CrTi3HfN5 (space group I4mm) was studied in DFT-LDA, where its net moment equals 0.24 μB/atom. When AuSn4 (η, PtSn4 type, Aea2) is measured, the formation enthalpy is -39.5 kJ/mol. Within DFT (r2SCAN), eta-AuSn4 (space group Ccce, no. 68) (remark: doubtful: it includes the strain energy of another functional's geometry) is found to have an energy of formation of 0.02 eV/atom. WSiC2 (space group P3m1, no. 156) (+2.4% (10-10) biaxial strain) was studied in DFT (PBE), where its density of states within about 0.2 eV of the Fermi level equals 0.362 states/eV per atom, its energy relative to the unstrained cell equals 19.65 meV/atom and its mean in-plane stress, positive in tension equals 11.01 GPa. Within DFT (PBEsol), ordered Cd0.5Zn0.5SnO3 (space group R3, no. 146) is found to have a volume of 12.2 Å³/atom.